First-principles data

Compound, Symmetry, Method, Density of states within about 0.2 eV of the Fermi level [states/eV per atom]
Hf2PtGa2, C2/m, HSE06 hybrid DFT, 0.555